{"compound": "intermediate structure of antiparallel bilayer ZrSe2 halfway between its AbC-AcB and AbC-BaC states", "system": "registry given bottom first, anions in caps, symmetric dual-gate FET doping, electronic T = 300 K, frozen ions", "method": "rev-vdW-DF2", "remark": "not checked against measurements", "electronic free energy relative to AbC AcB stacking with 3×10¹³ electrons per cm² [meV per unit cell]": 12.83}
{"compound": "intermediate structure of antiparallel bilayer HfS2 halfway between its AbC-AcB and AbC-BaC states", "system": "registry given bottom first, anions in caps, symmetric dual-gate FET doping, electronic T = 300 K, frozen ions", "method": "DFT (LDA)", "remark": "not checked against measurements", "electronic free energy relative to AbC AcB stacking with 3×10¹³ electrons per cm² [meV per unit cell]": 10.44}